We ran r2SCAN meta-GGA on CaHfSe<sub>3</sub> (space group Amm2, orthorhombic) and found that its enthalpy of formation is -1.56 eV atom⁻¹.